Computed values

monoclinic Cu5Ru [C2/m] | PET-OMAD-S (machine-learned potential) | shear modulus (Hill average) 62.02 GPa | Young's modulus (Hill average) 166.4 GPa | Poisson's ratio (Hill average) 0.342 | longitudinal speed of sound in a polycrystal 5.117 km/s | transverse speed of sound in a polycrystal 2.509 km/s | elastic Debye temperature 368.9 K
Ir4SbAs3S4 [R3] | PET-OMat-S (machine-learned potential) | shear modulus (Hill average) 95.53 GPa | Young's modulus (Hill average) 236.1 GPa | highest zone-centre vibration of the computed cell 378.0 cm⁻¹ | energy of mixing from IrSbS and IrAsS in the P213 structure 21.60 meV/atom | Poisson's ratio (Hill average) 0.236 | longitudinal speed of sound in a polycrystal 5.268 km/s
Mg2ScCu [P4mm] | MACE-MPA-0 (machine-learned potential) | shear modulus (Hill average) 30.03 GPa | Young's modulus (Hill average) 74.59 GPa | elastic constant C11 87.44 GPa | elastic constant C12 28.22 GPa | elastic constant C13 36.66 GPa | elastic constant C33 59.88 GPa
monoclinic Cu2NiCo3 [Pm] | EAM (force field) | shear modulus (Hill average) 66.37 GPa | Young's modulus (Hill average) 175.1 GPa | Poisson's ratio (Hill average) 0.319 | longitudinal speed of sound in a polycrystal 5.307 km/s | transverse speed of sound in a polycrystal 2.734 km/s | elastic Debye temperature 406.2 K
orthorhombic SrSbO2Cl [Cmcm] | SevenNet-0+D3(BJ) (machine-learned potential) | shear modulus (Hill average) 28.83 GPa | Young's modulus (Hill average) 74.40 GPa | Poisson's ratio (Hill average) 0.290 | longitudinal speed of sound in a polycrystal 4.462 km/s | transverse speed of sound in a polycrystal 2.426 km/s | elastic Debye temperature 303.2 K
Nb5VW4 [P4/mmm] | SevenNet-0 (machine-learned potential) | shear modulus (Hill average) 35.33 GPa | Young's modulus (Hill average) 100.9 GPa | elastic constant C11 293.9 GPa | elastic constant C12 200.9 GPa | elastic constant C13 206.2 GPa | elastic constant C33 293.6 GPa
CdAlSbSe [R3m] | PET-OMAD-S (machine-learned potential) | shear modulus (Hill average) 20.45 GPa | Young's modulus (Hill average) 53.98 GPa | elastic constant C11 81.89 GPa | elastic constant C12 35.40 GPa | elastic constant C13 31.42 GPa | elastic constant C33 88.97 GPa
tetragonal Zn4Cu4Li [I4/mmm] | SevenNet-0 (machine-learned potential) | shear modulus (Hill average) 14.62 GPa | Young's modulus (Hill average) 41.37 GPa | elastic constant C11 106.8 GPa | elastic constant C12 64.96 GPa | elastic constant C13 71.59 GPa | elastic constant C33 94.84 GPa
monoclinic Sb4STe5 [Cm] | SevenNet-0+D3(BJ) (machine-learned potential) | shear modulus (Hill average) 11.28 GPa | Young's modulus (Hill average) 31.00 GPa | Poisson's ratio (Hill average) 0.375
orthorhombic Ni8Ti3Zr [Immm] | EAM (force field) (remark: doubtful: it relaxed to a cell whose proportions differ from the given one's by over 8%) | shear modulus (Hill average) 39.25 GPa | Young's modulus (Hill average) 107.2 GPa | highest zone-centre vibration of the computed cell 305.6 cm⁻¹ | energy of mixing from TiNi2 and ZrNi2 in the I4/mmm structure -16.08 meV/atom | Poisson's ratio (Hill average) 0.366 | longitudinal speed of sound in a polycrystal 5.017 km/s
orthorhombic CoFeCr6B4 [Amm2] | MACE-MPA-0 (machine-learned potential) | shear modulus (Hill average) 151.6 GPa | Young's modulus (Hill average) 370.8 GPa | highest zone-centre vibration of the computed cell 515.1 cm⁻¹ | energy of mixing from Cr3FeB2 and Cr3CoB2 in the Fmm2 structure 0.543 meV/atom | Poisson's ratio (Hill average) 0.223 | longitudinal speed of sound in a polycrystal 7.731 km/s
Sr3CaAu8Al4 [Imm2] | PET-OMat-S (machine-learned potential) | shear modulus (Hill average) 25.14 GPa | Young's modulus (Hill average) 65.66 GPa | highest zone-centre vibration of the computed cell 288.1 cm⁻¹ | energy of mixing from CaAu2Al and SrAu2Al in the P63/mmc structure 7.394 meV/atom | Poisson's ratio (Hill average) 0.306 | longitudinal speed of sound in a polycrystal 3.221 km/s
orthorhombic Sc5As4S [Immm] | MACE-MPA-0 (machine-learned potential) | shear modulus (Hill average) 59.82 GPa | Young's modulus (Hill average) 145.3 GPa | Poisson's ratio (Hill average) 0.215 | longitudinal speed of sound in a polycrystal 5.987 km/s | transverse speed of sound in a polycrystal 3.608 km/s | elastic Debye temperature 436.8 K
HgAl2Te2Se2 [P1] | PET-OMAD-S (machine-learned potential) | shear modulus (Hill average) 17.84 GPa | Young's modulus (Hill average) 45.01 GPa | highest zone-centre vibration of the computed cell 356.2 cm⁻¹ | Poisson's ratio (Hill average) 0.261 | longitudinal speed of sound in a polycrystal 3.155 km/s | transverse speed of sound in a polycrystal 1.793 km/s
monoclinic PtS2Cl2 [C2/m] | rVV10 | shear modulus (Hill average) 22.67 GPa | Young's modulus (Hill average) 57.12 GPa | Poisson's ratio (Hill average) 0.260
Hf2ZrNi4Si4 [Immm] | PET-OMat-S (machine-learned potential) | shear modulus (Hill average) 104.2 GPa | Young's modulus (Hill average) 259.6 GPa | Poisson's ratio (Hill average) 0.246 | longitudinal speed of sound in a polycrystal 6.037 km/s | transverse speed of sound in a polycrystal 3.504 km/s | elastic Debye temperature 478.6 K